First-principles data

Calculations on RaAcIn2 (space group P4/mmm) with r2SCAN yield a net moment of 0.00 μB per atom. Calculations on Mo2ReAlSi3B2 (space group Amm2, #38) with r2SCAN yield a net moment of 0.00 μB per atom. Calculations on Ra4ZrSe6 (space group R-3c, #167) with r²SCAN+rVV10 yield a net moment of 0.00 μB per atom. Calculations on CsSr(N3)Cl2 (space group Pm, #6) with r²SCAN+rVV10 yield a net moment of 0.00 μB per atom. With r2SCAN, we obtain for LaRe6Ge2 (space group P4/mmm, #123) a net moment of 0.00 μB per atom. With HSE06+D3, we obtain for NaScSe2 (space group R-3m, #166) a net moment of 0.00 μB per atom. Calculations on Ra5Ba (space group Cmmm, #65) with r2SCAN yield a net moment of 0.00 μB per atom. Calculations on LiPt2Cu2 (space group R-3m) with r2SCAN yield a net moment of 0.00 μB per atom. Calculations on Cs2Ti2GeO7 (space group P-421m, #113) with r²SCAN+rVV10 yield a net moment of 0.00 μB per atom. Calculations on Pb2ThS4 (space group I-42d, #122) with r²SCAN+rVV10 yield a net moment of 0.00 μB per atom. Calculations on BaICl (space group Pnma) with r2SCAN yield a net moment of 0.00 μB per atom. Calculations on La2CeO4Cl2 (space group I4/mmm) with r2SCAN yield a net moment of 0.00 μB per atom. Calculations on Th2O2Te (space group I4/mmm, #139) with r2SCAN yield a net moment of 0.06 μB per atom. Calculations on LiP2 (space group C2/m) with r2SCAN yield a net moment of 0.00 μB per atom. Calculations on Rb2InAlAs4 (space group P42/m, #84) with r²SCAN+rVV10 yield a net moment of 0.00 μB per atom. Calculations on Li5Pt6P6 (space group Im-3m, #229) with PBEsol yield a net moment of 0.00 μB per atom. With r2SCAN, we obtain for Na4Zn3Ni9O16 (space group P-1, #2) (remark: the magnetic order is undecided) a net moment of 0.19 μB per atom. Calculations on HfZrCu (space group I4mm, #107) with r2SCAN yield a net moment of 0.00 μB per atom. With r²SCAN+rVV10, we obtain for LuNbN2 (space group P63/mmc, #194) a net moment of 0.00 μB per atom. Calculations on TlPaO3 (space group Pm-3m, #221) with r2SCAN yield a net moment of 0.00 μB per atom. Calculations on LiCaFeSb2 (space group P21/c, #14) with r2SCAN yield a net moment of 0.00 μB per atom. Calculations on Rb4AgScF10 (space group P4/mmm, #123) with r²SCAN+rVV10 yield a net moment of 0.00 μB per atom. Calculations on PtBi2 (space group Fm-3m) with PBEsol yield a net moment of 0.00 μB per atom. With r2SCAN, we obtain for Na2MgSiS4 (space group Pc, #7) a net moment of 0.00 μB per atom.